AuMnS2 in P2/c was studied in DFT (LDA), where its N(E) within ~0.2 eV of E_F equals 0.377 states/eV per atom, its spin polarisation near the Fermi level equals -80.55 % and its max. atomic spin moment m_s equals 1.929 μ_B.
Within DFT-r2SCAN, titanite-type CaGe2O5 in C2/c (+1.2% (100) biaxial strain) is found to have a unit-cell parameter a of 6.559 Å, a b of 8.915 Å, a c of 6.979 Å, a theoretical density of 4.719 g/cm3, a nearest-neighbor distance averaged over all atoms of 1.852 Å and a distance from oxygen to the closest atom in its first coordination shell of 1.762 Å. Experimentally, unstrained CaGe2O5 (phase not stated) has a density of 4.86 g/cm³.
Rb2MnI4 in I4/mmm was studied in DFT (LDA) (remark: not the ground state), where its incompressibility equals 18 GPa.
Fe2NiPb in P4/mmm was studied in r2SCAN+SOC, where its N(E) within ~0.2 eV of E_F equals 0.684 states/eV per atom, its max. atomic spin moment m_s equals 2.928 μ_B and its max. abs. orbital moment on a single atom equals 0.050 μ_B.
Within PET-MAD-S 1.6 (machine-learned potential), RbAg3Br6 in Cmmm is found to have a cell volume per atom of 31.0 Å^3/atom.
Ga2SiSe in Cm was studied in MACE-MPA-0 (machine-learned potential), where its relative energy E_rel (reference: I-42d ordering) equals 18.35 meV/atom.
brannerite-type zinc metavanadate was studied in DFT (LDA), where its directional harmonic mean hole mass ⟨1/m_h*⟩⁻¹ equals 1.152 mₑ.
Within GFN1-xTB (tight binding), WNb2S6 in P-6m2 (at 2 GPa) (remark: doubtful: it relaxed to a cell whose proportions differ from the given one's by over 8%) is found to have a theoretical band-gap energy of 0.00 eV.
Within DFT-HSE06, YPdAu4 in F-43m is found to have a formation enthalpy of -0.53 eV atom⁻¹.
Within DFT-PBEsol, Ag2SrSnSe4 in I-42m is found to have a N(E) within ~0.2 eV of E_F of 0.048 states/eV per atom.
Ag2CdGeS3Se in Cm was studied in DFT-r2SCAN, where its unit-cell parameter a equals 8.085 Å, its b equals 7.960 Å, its c equals 7.131 Å, its theoretical density equals 5.028 g/cm3, its nearest-neighbor distance averaged over all atoms equals 2.368 Å and its β angle of the conventional unit cell equals 124.0 °.
La2Fe17 in R-3m was studied in MACE-MPA-0 (machine-learned potential) (remark: without LO-TO splitting), where its ω_max(Γ) equals 235 1/cm.
Within DFT-r2SCAN, Nb4CoPtAl6 in P-3m1 (-0.8% biaxial strain in the (0001) plane) is found to have a theoretical band-gap energy of 0.00 eV.
Mg2CdI6 in C2/m was studied in MACE-MPA-0+D3(BJ) (machine-learned potential), where its softest optical mode frequency at q = 0 (negative if unstable) equals 35.80 1/cm.
Y3PdNiCuIn3 in P-6 was studied in DFT-r2SCAN, where its formation enthalpy equals -0.67 eV atom⁻¹.
Au8Zn2Al in C2/m (-3% (100) biaxial strain) was studied in optB86b-vdW, where its N(E) within ~0.4 eV of E_F equals 0.274 states/eV per atom.